| Crystal | Space group | Method | Phonon-limited resistivity at 300 K [μΩ cm] |
|---|---|---|---|
| Ba4AuGa | P4/mmm | DFT (PBEsol) | 82.1 |
| AuMg3N | Pm-3m, cubic | DFT (r2SCAN) | 12.7 |
| NbRu7 | P-6m2 | DFT (r2SCAN) | 17.0 |
| WAlB | Cmcm | DFT (r2SCAN) | 19.8 |